Computed values

r2SCAN meta-GGA run on N_O in amorphous In-Ga-Zn-O (In:Ga:Zn = 3:2:1), charge 0, bonds r(Ga–N) = 1.92 Å and 1.99 Å, r(In–N) = 2.19 Å (remark: a learned potential made the glass) finished: Bader charge q_Bader of that N = -1.11 e
r2SCAN meta-GGA run on substitutional N on the O site in amorphous In-Zn-O (In:Zn = 1:5), charge 0, with N bonded to Zn at 1.93 Å, Zn at 1.94 Å, Zn at 1.95 Å, Zn at 1.97 Å (remark: a learned potential made the glass) finished: Bader charge q_Bader of that N = -1.29 e
r2SCAN meta-GGA run on O-site N dopant in a-In2O3, net charge 0, N-In bond distances: 2.10/2.16/2.17 Å (remark: a learned potential made the glass) finished: Bader charge q_Bader of that N = -1.14 e
r2SCAN meta-GGA run on N on O's site in amorphous In-Ga-Zn oxide (In:Ga:Zn = 1:3:2), charge 0, with N bonded to Ga at 1.92 Å, Ga at 1.97 Å, Ga at 2.11 Å (remark: a learned potential made the glass) finished: Bader charge q_Bader of that N = -1.24 e